Computed values

substitutional nitrogen (N_O) with additional hydrogen near the a-HfO2/a-In3GaZn2O8 heterointerface (2.6 Å into the amorphous In3GaZn2O8 from interface 1) was studied in HSE06 (remark: one site in one model; shallow levels aren't counted; the passivant doesn't stay bonded at the defect; a nearby site is lower; a lower state of another sort isn't counted; includes a wider rearrangement of the stack; a more oxidized form may be more stable), where its stable charge with the Fermi level at the VBM of amorphous In3GaZn2O8 equals 6 e and its stable charge with the Fermi level at the CBM of amorphous In3GaZn2O8 equals 0.00 e.